Calculated properties

NaLiTe [P4/nmm], (100) surface, 13.4 Å film | PET-OMAD-S (machine-learned potential) | surface energy γ: 0.41 J/m^2
CoGe$_{4}$NiRu$_{2}$(010) surface [#8], 5.6 Å thick film | HSEsol (remark: doubtful: it includes the strain energy of another functional's geometry) | surface energy γ: 1.93 J/m^2
Ba2Ca3Ag2 [C2/m], (001) surface, 8.8 Å film | HSE06 (remark: doubtful: it includes the strain energy of another functional's geometry) | surface energy γ: 0.46 J/m^2
Hf$_{3}$P$_{4}$Ti(11$\bar{2}$0) surface [#156], 5.4 Å thick film | r²SCAN+SOC (remark: doubtful: it includes the strain energy of another functional's geometry) | surface energy γ: 1.81 J/m^2